First-principles data

[LDA] MgZnSe2 (space group P4/mmm) (remark: doubtful: it includes the strain energy of another functional's geometry): E_mix (ref. MgSe and ZnSe, both Fm-3m) = 17.89 meV per atom